First-principles data

## Zn$_{2}$GeSiAs$_{4}$ (I$\bar{4}$)
DFT-r2SCAN results
largest longitudinal e: 0.12 C/m²
largest longitudinal d: 1.0 pC/N
largest shear d: 2.7 pC/N
size of hydrostatic d: 0.0 pC/N
largest longitudinal g: 8.1 mV m/N
largest thickness coupling k2: 0.1 %

## BeSnAsP (Cc)
DFT-r2SCAN results
largest longitudinal e: 0.12 C/m²
largest longitudinal d: 0.8 pC/N
largest shear d: 1.1 pC/N
size of hydrostatic d: 0.7 pC/N
largest longitudinal g: 7.5 mV m/N
largest thickness coupling k2: 0.1 %

## ordered Sr$_{1.25}$Ca$_{0.75}$Si (Pm)
DFT-r2SCAN results
largest longitudinal e: 0.21 C/m²
largest longitudinal d: 5.0 pC/N
largest shear d: 7.6 pC/N
size of hydrostatic d: 1.4 pC/N
largest longitudinal g: 24.1 mV m/N
largest thickness coupling k2: 0.3 %

## Zn$_{4}$OS$_{3}$ (P$\bar{4}$3m)
DFT-r2SCAN results
largest longitudinal e: 0.31 C/m²
largest longitudinal d: 3.1 pC/N
largest shear d: 5.3 pC/N
size of hydrostatic d: 0.0 pC/N
largest longitudinal g: 36.2 mV m/N
largest thickness coupling k2: 0.7 %

## wurtzite CoO (P63mc)
r2SCAN+U and HSE06 results
largest longitudinal e: 0.77 C/m²
largest longitudinal d: 7.7 pC/N
largest shear d: 10.9 pC/N
size of hydrostatic d: 0.0 pC/N
largest longitudinal g: 95.6 mV m/N
largest thickness coupling k2: 3.7 %

## lacunar spinel AlMo$_{4}$S$_{8}$ (F$\bar{4}$3m)
r2SCAN and HSE06 results
largest longitudinal e: 0.00 C/m²
largest longitudinal d: 0.0 pC/N
largest shear d: 0.0 pC/N
size of hydrostatic d: 0.0 pC/N
largest longitudinal g: 0.0 mV m/N
largest thickness coupling k2: 0.0 %

## Ag$_{2}$NiGeS$_{4}$ (P1)
r2SCAN and PBEsol+U results
largest longitudinal e: 0.37 C/m²
largest longitudinal d: 9.8 pC/N
largest shear d: 19.4 pC/N
size of hydrostatic d: 1.3 pC/N
largest longitudinal g: 79.2 mV m/N
largest thickness coupling k2: 1.2 %

## SiPN$_{3}$ (P2$_{1}$)
DFT-r2SCAN results
largest longitudinal e: 0.43 C/m²
largest longitudinal d: 2.1 pC/N
largest shear d: 4.4 pC/N
size of hydrostatic d: 0.9 pC/N
largest longitudinal g: 30.6 mV m/N
largest thickness coupling k2: 0.9 %